We ran LAK on r2SCAN geometries on a Ga atom (neighbours O at 1.90, 1.92, 1.97, 1.98 and 1.99 Å; nearest metal Zn at 2.80 Å; 3.74 Å from the defect) at interstitial H (charge 0; as H on metal; nearest metals Zn at 1.7 Å, Ga at 2.2 Å, Ga at 2.7 Å, In at 2.9 Å and Zn at 3.2 Å) in amorphous InGaZnO4 cooled from the melt at 3 K/ps (remark: a learned potential made the glass; this form is never the stable one in HSE06) and found that its spin-up minus spin-down s-electron count in the atomic PAW sphere is -0.002 electrons, its p-orbital spin population in the atom's PAW sphere is -0.001 electrons and its d-orbital spin population in the atom's PAW sphere is 0.001 electrons.